Simulation summary

Calculations on Cu1 Fe1 O4 Sr2 [#12] (superlattice with 2/2 periodicity) with DFT (r2SCAN) (remark: not the ground state) yield an electron effective mass of 3.91 m0.
With DFT-PBEsol, we obtain for Cd1 S2 Zn1 [#160] an electron effective mass of 0.14 m0.
Calculations on Bi1 Nb2 O8 Sb1 [#8] (superlattice with 1/1 periodicity) with WC yield an electron effective mass of 0.79 m0.
Calculations on LuScH2Br4 [P-6m2] (1 + 1 superlattice) with MS0 (remark: doubtful) yield an electron effective mass of 6.82 m0.
Calculations on Ag1 H4 Li3 Se4 [#3] with HSEsol yield an electron effective mass of 0.35 m0.
With PBEsol+U, we obtain for delafossite CuInO2 [R-3m] an electron effective mass of 0.33 m0.
With r2SCAN+D3(BJ), we obtain for Hf1 S8 Sn2 Zr1 [#11] (superlattice with 2/2 periodicity) an electron effective mass of 0.43 m0.
Calculations on Ba2 K1 P2 Rb1 [#115] (superlattice with 1/1 periodicity) with hybrid DFT (HSE06) yield an electron effective mass of 0.26 m0.
Calculations on Bi1 Cl2 O4 Pb1 Sb1 Sn1 [#38] (superlattice with 1/1 periodicity) with DFT-PBEsol yield an electron effective mass of 0.38 m0.
Calculations on Ga2AsP [Pmc21] (1 + 1 superlattice) with r2SCAN+rVV10 (remark: doubtful) yield an electron effective mass of 0.26 m0.
With r2SCAN+D3(BJ), we obtain for Ca1 Na1 Sb1 [#216] an electron effective mass of 0.54 m0.
With mTASK, we obtain for As1 Cs1 Na1 P1 Zn2 [#6] (superlattice with 2/2 periodicity) an electron effective mass of 0.24 m0.